Compound, Symmetry, Case, Functional, Remark, Result
KGeNO, "Pca2_1, no. 29", "(100) surface, 8.6 Å thick", HSE06, -, calculated band gap 3.57 eV
ZrTaV2Ge2, P4mm, "neutral Ge vacancy (next to 4 Ta, 4 V and 1 Zr), 24-atom cell", r2SCAN, -, mean outward shift of the defect site's first shell of neighbours -0.056 Å; largest shift of a host atom 0.193 Å
Cu3Au-type Pt3Ti, -, -, r²SCAN+SOC, -, density of states within about 0.4 eV of the Fermi level 0.658 states/eV per atom
GaMg2SbN4, "Pmn2_1, no. 31", "Pb substituting for Ga (Pb_Ga), sublattice concentration 1/4", r2SCAN, -, substitution energy 3.72 eV
LaAgMoWO8, I-4, -, PBEsol, -, volume 13.6 Å³/atom
In2Mg6N, "Fm-3m, no. 225", -, vdW-DF3-opt1, -, calculated band gap 0.00 eV
In6As5Sb, "C2, no. 5", "Fe substituting for In (Fe_In) (next to 4 As), sublattice concentration 1/24", MACE-MPA-0 (machine-learned potential), -, substitution energy 1.55 eV
Sn3Ti2SSe9, "Cm, no. 8", "ultrathin sheet, thickness 1 layer", HSE03, -, density of states within about 0.2 eV of the Fermi level 0.176 states/eV per atom
Sn3Pd2RuMg3, "P-62m, no. 189", -, PBEsol, without LO-TO splitting, highest zone-center phonon 256 cm-1
D022 VPt3, I4/mmm, "Zr substituting for Pt (site 2 of 2), 1 in 27", HSE06, doubtful: it includes the strain energy of another functional's geometry, substitution energy -2.02 eV
scandium oxyiodide, -, "N substituting for O (N_O) (site 2 of 2) in a sheet, sublattice concentration 1/8", HSE06, -, calculated widest gap near the Fermi level 3.174 eV; calculated gap between filled and empty levels 0.000 eV
V2Ti2HfN5, "I4/mmm, no. 139", "(001) surface, 10.6 Å thick", r2SCAN, -, density of states within about 0.2 eV of the Fermi level 0.603 states/eV per atom